rVV10 gives Mg2Ga2S2Se3 (space group P-3m1) a C13 of 16.49 GPa, a C33 of 62.23 GPa, a C44 of 13.60 GPa and a Poisson's ratio νH in the Hill approximation of 0.274.
r²SCAN+rVV10 predicts that the (010) face of TiNbNi (space group Ima2) (12.1 Å film) has a vacuum work function of 3.59 eV.
PBEsol+DMFT gives MnFe5Ge3 (space group P-31m) a largest screened d-shell local moment in the paramagnetic phase of 2.800 Bohr magnetons and a maximum equal-time d-shell moment of 3.118 Bohr magnetons.
PBEsol gives the (11-20) face of MgCd3S2Se2 (space group R3m) (8.4 Å film) a surface formation energy of 0.40 J m⁻².